[v2-sregTM] ZnSiO3 (Ibam, no. 72), Ga substitutional on Si, substitution level 1/12: cell spin magnetic moment = 0.981 Bohr magnetons, maximum atom-resolved spin moment = 0.221 Bohr magnetons
[DFT-HSE06] Ag2Al (C2/c), (110) surface, 8.2 Å film (remark: doubtful: it includes the strain energy of another functional's geometry): surface formation energy = 1.07 J m⁻²
[DFT-HSE06] SnPb4Se4Te (Cm, no. 8), neutral Pb on the Se site (site 2 of 4), 30-atom simulation cell, with respect to the elemental phases (remark: doubtful: it includes the strain energy of another functional's geometry): E_form = 3.23 eV
[DFT-r2SCAN] Zr3Pd2Zn (P4mm), neutral Pd vacancy (13-fold site), 24-atom cell: mean radial displacement of the defect's first coordination shell (positive outward) = -0.043 Å, largest displacement magnitude among host-lattice atoms = 0.155 Å
[MS-B86bl] Nb2ZrN3 (R32, no. 155), neutral Nb vacancy (site 2 of 2), 48-atom simulation cell, with respect to the elemental phases (remark: doubtful: it includes the strain energy of another functional's geometry): E_form = 0.92 eV
[DFT-HSE06] PdPt5 (P4/mmm, no. 123), (110) face, 5.9 Å thick: computed VBM–CBM gap = 0.00 eV
[r2SCAN+D3(BJ)+SOC] Y5C (R-3m, no. 166), neutral C vacancy, 24 atoms/cell: DOS within ~0.4 eV of E_F = 1.288 states/eV per atom
[DFT-r2SCAN] CaP3 (C2/m, no. 12), (110) face, 10.6 Å thick: DOS within ~0.2 eV of E_F = 0.434 states/eV per atom
[SOGGA] VO2 (I4/m), (100) surface, 10.0 Å film: total magnetic moment per atom = 0.33 μB/atom
[MS0] Cd3S2Se (P6_3mc, no. 186), neutral Se vacancy, 36-atom simulation cell, with respect to the elemental phases (remark: doubtful: it includes the strain energy of another functional's geometry): E_form = 2.74 eV
[DFT-r2SCAN] LaTl5Te4 (C2/m), (010) surface, 4.6 Å film: ionization potential = 4.92 eV
[r2SCAN+D3(BJ)] W2NbS5Te (Cm, no. 8), two-dimensional (2D) nanosheet, 1-layer: cleavage energy = 0.47 J m⁻²
[DFT (LDA)] AlAgSr2 (P2_1/m, no. 11), (100) face, 11.9 Å thick: DOS within ~0.2 eV of E_F = 0.756 states/eV per atom
[SOGGA] Ga3In2AsSb4 (R3m, no. 160) (remark: doubtful: it includes the strain energy of another functional's geometry): E_form = -0.07 eV/atom
[DFT (LDA)] Au3Sb2 (R-3m, no. 166), (11-20) face, 7.9 Å thick (remark: doubtful: it includes the strain energy of another functional's geometry): surface formation energy = 0.93 J m⁻²
[DFT-PBEsol] ordered Zr0.625Ti0.375N (P2/m, no. 10), neutral Ti vacancy (site 3 of 3), 32 atoms/cell: DOS within ~0.4 eV of E_F = 0.325 states/eV per atom